{"compound": "LaYAl₂O₆", "space_group": "#155", "method": "DFT-LDA", "remark": "doubtful: the cell and its end members may not have kept one structure", "E_mix (ref. LaAlO₃ and YAlO₃, both R3̄c) [meV atom⁻¹]": 20.53}